Computed values

With DFT (r2SCAN), we obtain for AgRh4Sc5 in P4/mmm, no. 123 a reflection dip wavelength λ_dip of 420 nm and a reflectance at the dip minimum of 29 %. With DFT (r2SCAN), we obtain for In2IrBa in Cmcm, no. 63 a reflection dip wavelength λ_dip of 470 nm and a reflectance at the dip minimum of 44 %.